Computed values

Crystal & Symmetry & Case & Functional & Remark & ¹⁷O A$_{iso}$ [MHz] & Axial component of the ¹⁷O hyperfine tensor, (A∥ − A$_{iso}$)/2 [MHz] & C$_{Q}$(¹⁷O) [MHz] & Electric field gradient asymmetry parameter & Atomic spin population (Voronoi partitioning) [electrons] & Site-projected net spin of p character (PAW sphere) [electrons] \\
\hline
α-quartz silicon dioxide & P3$_{2}$21, No. 154 & interstitial hydrogen, charge 0, spin 1/2, about C2 symmetry, nucleus: O with 2 Si at 1.61 Å, 2.72 Å from the atom with the most spin, mean of 2 alike & DFT-HSE06 & this charge is never the stable one & -1.51 & -1.85 & -5.48 & 0.21 & 0.009 & 0.007 \\